Calculated properties

crystal & symmetry & method & remark & result \\
\hline
HfNb$_{3}$C & Pnma & r²SCAN & - & theoretical density 9.76 g/cc; ΔE vs. competing phases 298 meV/atom; E$_{coh}$ per atom 6.80 eV per atom; density of states at the Fermi level 0.60 per eV per atom \\
Ag$_{8}$PdGa$_{7}$O$_{16}$ & C2/m & HSE06 & - & maximum atomic magnetic moment μ$_{max}$ 0.55 μ_B; μ$_{0M}$ 0.00 T; min(E$_{non}$-FM) − E$_{FM}$ -12 meV per magnetic atom \\
tetragonal zircon BVO & - & r2SCANh & - & magnetization M 0.00 Bohr magnetons per atom \\
Ba$_{4}$CaAu$_{2}$O$_{8}$ & I4/mmm & HSE06 & - & calculated direct band gap 2.56 eV; calculated energy gap including spin-orbit interaction 2.59 eV \\
In2SiTe6 & C2/c & a search for surface states (r2SCAN+rVV10) & may differ on a face or cut of like energy & calculated extent of unoccupied surface states into the band gap 0.00 eV; calculated extent of occupied surface states into the band gap 0.00 eV; calculated total extent of surface states into the band gap 0.00 eV \\
CaLuIr$_{4}$ & F$\bar{4}$3m & r²SCAN & - & bulk modulus K 205 GPa \\
(112)-oriented Hf$_{3}$Pd$_{3}$Al$_{2}$ surface & Cmcm & r²SCAN & - & E$_{vac}$ − E$_{F}$ 4.18 eV \\
CaLaFeVO6 & Pc & r²SCAN & 37% if the elements aren't told apart & proportion of the equilibrium particle surface occupied by the dominant facet type 20 % \\
trirutile Ta$_{2}$VO$_{6}$ & - & r²SCAN & - & elongation ratio of the Wulff shape 1.29; flatness of the Wulff polyhedron 1; proportion of the equilibrium particle surface occupied by the dominant facet type 48 %; area-weighted mean surface energy from the Wulff construction 1.36 J/m2; nanoparticle formation energy (size 5 nm) -2.845 eV per atom; degree of sphericity of the equilibrium crystal habit 0.92 \\
GaAlS$_{3}$ & Cc & HSE06 & - & calculated band-gap energy 3.34 eV \\
SrTm2S4 & Pnma & r²SCAN & - & ΔE$_{f}$ -2.47 eV per atom \\
(110)-oriented YAlC surface & Cmcm & r²SCAN & - & γ$_{surf}$ 1.40 J/m2 \\